First-principles data

formula & method & result \\
\hline
L12 Zr$_3$Al & revTPSS & spin moment of zirconium 0.00 μB \\
CsCl-type zirconium cobalt & HSEsol & spin moment of zirconium 0.34 μB; spin moment of cobalt 1.75 μB \\